initially bare ZrN(100) in which 7.2 N per nm² have been substituted by O, 0.84 nm² cell / r2SCAN+rVV10 (remark: from a provisional projection) / mean ICOHP of the intact back bonds to N before the modification (surface Zr bonded to 1 O of the added atoms): -3.19 eV / mean ICOHP of the intact back bonds to N after the modification (surface Zr bonded to 1 O of the added atoms): -3.26 eV
GaN(0001) with every outermost Ga singly capped (OH:H2O = 3:1), after adsorptive uptake of 5.7 HF nm⁻², 1.05 nm² cell / r2SCAN+rVV10 (remark: a rebuilt layer, which a real surface needn't reach; from a provisional projection; the polar slab has an unscreened field; the starting surface has a lower form) / mean ICOHP of the intact back bonds to N before the modification (lifted surface Ga bonded to 2 F of the added atoms): -5.64 eV / mean ICOHP of the intact back bonds to N after the modification (lifted surface Ga bonded to 2 F of the added atoms): -4.18 eV